HSE06-D3(BJ)//r2SCAN+rVV10 predicts that the reaction H2(g) + CH3* → H* + CH4(g) (exchange with a surface group; the molecule's H atom bonds to the surface group's C atom, and the rest of the molecule stays on the surface) at a surface Ga atom on otherwise bare GaP(110) surface (next to one H-capped P atom, supercell area 1.25 nm²) (remark: its k-points omit Γ, so the gap may be too wide) has a slab LUMO energy relative to vacuum after the reaction step (any gaseous product removed) of -3.58 eV. r2SCAN+rVV10 predicts that the reaction N-H* + Ti(NMe2)4 → N-Ti(NMe2)3* + HNMe2 (first ligand exchange) on Si(100)-(2×1):NH2,H (1 NH2 + 1 H per dimer, all NH2 on one side of the row) (computational cell spanning 1.18 nm^2) (remark: its k-points omit Γ, so the gap may be too wide) has a slab LUMO energy relative to vacuum after the reaction step (any gaseous product removed) of -2.54 eV. HSE06-D3(BJ)//r2SCAN+rVV10 predicts that the reaction O-W(NtBu)2(NMe2)* + H → O-W(NtBu)2* + HNMe2 (ligand's removal by a hydrogen atom; following O-H* + W(NtBu)2(NMe2)2 → O-W(NtBu)2(NMe2)* + HNMe2; the grafted W is bonded to one O of the surface) on low-cristobalite SiO2(101) carrying 4.9 single (Q³) SiOH groups per 100 Å² (computational cell spanning 1.63 nm^2) has a slab LUMO energy relative to vacuum after the reaction step (any gaseous product removed) of -2.64 eV.